tetragonal titanium selenide Ti₅Se₄ (I4/m)
functional: DFT-r2SCAN
highest phonon frequency: 311 cm-1
mean phonon frequency: 196 cm-1
Debye temperature of the mean phonon frequency: 375 K
widest phonon gap: 8 cm-1
zero point energy: 36.4 meV/atom
isochoric specific heat at 298 K: 0.373 J/(g K)